First-principles data

* Ti₃NbAl₂ intermetallic [P3̄m1], (101̄2) facet: DFT (r2SCAN) adsorption energy of Cl by r2SCAN -3.02 eV, adsorption energy of OH by r2SCAN -2.56 eV, adsorption energy of Cl less that of OH by r2SCAN -0.459 eV
* scandium palladium telluride (Sc₇Pd₂Te₂) [Imm2]: DFT (r2SCAN) shear modulus 34 GPa, Young's modulus 89 GPa
* ordered CdSe₀.₂S₀.₈ [Cmc2₁]: r²SCAN+rVV10 energy of formation -0.8 eV/atom
* cubic perovskite BaMnO₃: r²SCAN+U bulk modulus 170 GPa
* niobium telluride (Nb₂Te) [P4/nmm]: DFT (r2SCAN) density 7.80 g/cm³, energy above competing phases 6 meV/atom, cohesive energy 5.38 eV/atom, states at Fermi level 0.77 per eV per atom
* titanium iridium silicide (TiIrSi) [Pnma], (1 1 2) facet: DFT (r2SCAN) surface energy 2.2 J/m2
* barium zinc iridium oxide (Ba₅ZnIr₄O₁₈) [P1]: DFT (r2SCAN) energy of formation -1.7 eV/atom
* barium palladium tantalum oxide (Ba₄PdTaO₈) [Cmmm], (0 1 0) facet: DFT (r2SCAN) surface energy 0.5 J/m2
* As1 Cd2 P3 Si2 [P4̄], V_Cd⁰ defect: r²SCAN+rVV10 change of the net moment by a vacancy 1.9 μB
* La1 S1 Se1 [P2₁/c]: DFT (r2SCAN) shear modulus 40 GPa, Young's modulus 101 GPa
* MgSb2O6 [Pbcn]: DFT (r2SCAN) density 5.94 g/cm³, energy above competing phases 105 meV/atom, cohesive energy 4.50 eV/atom; vs measured: MgSb2O6 (bystromite, P42/mnm): density = 5.7 g/cm³
* ScTi₂Sn intermetallic [Cmcm]: DFT (PBEsol) density 5.42 g/cm³, energy above competing phases 3 meV/atom, states at Fermi level 0.78 per eV per atom
* PrAsO4 [I41/a]: hybrid DFT (HSE06) (remark: 4f levels left out) calculated band gap 6.3 eV
* CdBeS2 [I-42d], (110) surface: HSE06, as a correction to r²SCAN+rVV10 ionisation energy by HSE06 at the most stable face 6.73 eV, electron affinity by HSE06 3.05 eV
* BaSr4Au2O8 [I4/mmm]: an optimally tuned hybrid (PBE-based) tuned share of exact exchange at short range 22.6 %, spread of the Wannier function that it's tuned on 1.26 Å²
* strontium zirconium nitride (SrZr₃N₄) [Pm3̄m]: r²SCAN+rVV10 volume 13 Å³/atom